First-principles data

r2SCAN+rVV10 predicts that the band of the symmetric C-H stretch of CH3 bonded to C (3 modes per cell) at the reacting site before the step O-H* + O-Hf(NEtMe)3* → (O)2Hf(NEtMe)2* + HNEtMe (earlier: Hf(NEtMe)4 binds at O-H and loses NEtMe as HNEtMe) on a-SiO2 (4.1 OH/nm²) (supercell cross-section 1.5 nm²) (remark: not checked against measurements; one small patch, and a learned potential made the glass) has an out-of-plane IR intensity per cell of 20 km/mol. rev-vdW-DF2 gives the band of the antisymmetric deformation of CH3 bonded to N (mixed with the antisymmetric deformation of CH3 bonded to C; scissor of CH2 bonded to C and N; 10 modes per cell) at the reacting site after the step Hf(NEtMe)4 → Hf(NEtMe)3* + NEtMe* on p(2×2) buckled-dimer reconstruction of clean Si(100) (supercell cross-section 1.2 nm²) (remark: not checked against measurements; the product may have lower forms) an out-of-plane IR intensity per cell of 11 km/mol. PBEsol gives the band of the N-H stretch of NH bonded to Mo and N (mixed with the antisymmetric N-H stretch of hydrogen-bonded NH2 bonded to N; one mode per cell) at the reacting site after the step N-MoF5* + N2H4 → N-MoF4(NHNH2)* + HF (earlier: MoF6 binds at N-H and loses F as HF; one surface proton had also moved) on β-Si3N4(0001) with surface densities of 6.0 nm⁻² for NH2 and 6.0 nm⁻² for NH (supercell cross-section 1.5 nm²) (remark: not checked against measurements; the product may have lower forms; rough, from few k-points) an IR intensity per cell summed over both in-plane directions of 3.2 km/mol. PBEsol predicts that the band of the bend of GeH bonded to three Ge (8 modes per cell) at the reacting site after the step Ge-H* + Hf(NEtMe)4 → Ge-Hf(NEtMe)3* + HNEtMe on Ge(100)-(2×1), with one H on each dimer atom (1.3 nm² cell) (remark: not checked against measurements; the product may have lower forms) has an out-of-plane IR intensity per cell of 1.0 km/mol.